DFT results

MEAM (force field) run on Co1 Ni3 in P-6m2, biaxially strained by +1% in the (0001) plane finished: strain energy = 2.635 meV atom⁻¹, average in-plane stress (σxx + σyy)/2 (tensile > 0) = 3.752 GPa
Stillinger-Weber (force field) run on Hg6 S4 Se1 Te1 in P3m1, [11-20] axis strained uniaxially by -3% finished: strain energy = 4.252 meV atom⁻¹, σ (uniaxial, tension positive) = -1.707 GPa
CHGNet 0.3.0 (machine-learned potential) run on Co6 Mo7 in R-3m, [1-100] axis strained uniaxially by +3% finished: strain energy = 5.292 meV atom⁻¹, σ (uniaxial, tension positive) = 4.162 GPa
r²SCAN run on Co3N in P6322, -1.5% biaxial strain in the (11-20) plane (remark: doubtful) finished: strain energy = 5.071 meV atom⁻¹, average in-plane stress (σxx + σyy)/2 (tensile > 0) = -5.739 GPa
rev-vdW-DF2 run on rhombohedral Sb in R-3m, +4.5% shear strain between [11-20] and [0001] finished: strain energy = 6.553 meV atom⁻¹, stress in shear = 1.547 GPa
PET-OMat-S (machine-learned potential) run on A15 V3Co, biaxially strained by -1% in the (110) plane finished: strain energy = 2.767 meV atom⁻¹, average in-plane stress (σxx + σyy)/2 (tensile > 0) = -3.561 GPa
GGA-PBEsol run on Au1 Sb1 Zn1 in P63mc, biaxially strained by -3% in the (0001) plane (remark: doubtful) finished: strain energy = 8.579 meV atom⁻¹
r2SCAN-L run on Cd3 Se1 Sn1 Te3 in Amm2, shear strain of +3% between the [100] and [010] directions finished: strain energy = 1.029 meV atom⁻¹, stress in shear = 0.311 GPa
SevenNet-0 (machine-learned potential) run on TiNb2WCo2 in I4mm, -1.5% biaxial strain in the (001) plane finished: strain energy = 2.085 meV atom⁻¹, average in-plane stress (σxx + σyy)/2 (tensile > 0) = -1.444 GPa
PET-OMat-S (machine-learned potential) run on Co3 Mn5 Nb3 Zn1 in P3m1, [0001] axis strained uniaxially by -0.75% finished: strain energy = 0.481 meV atom⁻¹, σ (uniaxial, tension positive) = -1.689 GPa
PET-MAD-S 1.6 (machine-learned potential) run on Al1 Bi2 I1 S4 in C2/m, biaxially strained by +2% in the (001) plane finished: strain energy = 5.014 meV atom⁻¹, average in-plane stress (σxx + σyy)/2 (tensile > 0) = 1.506 GPa
r²SCAN run on Mg2 O6 Sb1 Y1 in R3, shear strain of +3.6% between the [0001] and [1-100] directions finished: strain energy = 4.126 meV atom⁻¹, stress in shear = 3.108 GPa
PET-MAD-S 1.6 (machine-learned potential) run on F6 In2 Ti1 in P-3m1, [1-100] axis strained uniaxially by +2.4% finished: strain energy = 0.553 meV atom⁻¹, σ (uniaxial, tension positive) = 0.351 GPa
GFN1-xTB (tight binding) run on As2 Ga1 In1 in P3m1, biaxially strained by +1.6% in the (10-10) plane finished: strain energy = 4.055 meV atom⁻¹, average in-plane stress (σxx + σyy)/2 (tensile > 0) = 1.609 GPa
Stillinger-Weber (force field) run on Hg1 Se1 Te1 Zn1 in Pmn21, [100] axis strained uniaxially by -0.5% finished: strain energy = 0.102 meV atom⁻¹, σ (uniaxial, tension positive) = -0.231 GPa
PET-OMat-S (machine-learned potential) run on Cu2Sb-type MnAlGe in P4/nmm, -0.5% uniaxial strain along [100] finished: strain energy = 0.128 meV atom⁻¹, σ (uniaxial, tension positive) = -0.551 GPa